First-principles data

Cs2Li2PbBr6 in C2/m, monoclinic was studied in r2SCAN + spin-orbit coupling, where its valence-band spin splitting Δ_v equals 0.00 meV, its α (VB spin splitting) equals 0.00 eV Å, its spin splitting of the conduction band equals 0.00 meV and its CB spin-splitting coefficient α equals 0.00 eV Å.

Sr4CeHfO8 in P2/m was studied in r2SCAN shifted to the HSE06 gap, where its refractive index at 589 nm for light polarized at 11° to a equals 1.90, its refractive index (589 nm, 11° from c) equals 1.92 and its refractive index n_b at 589 nm equals 1.95.

Na2Lu(CO3)(PO4) in P21/m, monoclinic was studied in r2SCAN shifted to the HSE06 gap, where its n(0) equals 1.57, its electronic part of the relative permittivity (ε_el) equals 2.47, its 589 nm refractive index equals 1.58, its Δn(λ → ∞) equals 0.080, its Δn at 589 nm equals 0.084 and its Abbe coefficient equals 67.

Within DFT (r2SCAN), Ba2As6O11 in P-1, triclinic is found to have a calculated band gap of 3.68 eV.